According to SOGGA, the neutral Co vacancy (site 2 of 2) in Co4PtAl5 (P4/mmm) (40-atom supercell, elemental reference states) (remark: doubtful: it includes the strain energy of another functional's geometry) has an E_form of 1.54 eV.
According to MS-PBEl, YPt2Ge (Pnma) (remark: doubtful: it includes the strain energy of another functional's geometry) has a formation energy from the elements of -1.10 eV atom⁻¹.
According to r2SCAN+SOC, the (100) surface of Zr8Au (I4/mmm) (t_film = 4.8 Å) has a workfunction of 3.35 eV.
According to TASK, P substituting for Si in a sheet of SiC (4.17% P) has a calculated widest band gap in the vicinity of the Fermi level of 2.308 eV and a calculated HOMO-LUMO energy gap ΔEHL of 0.753 eV.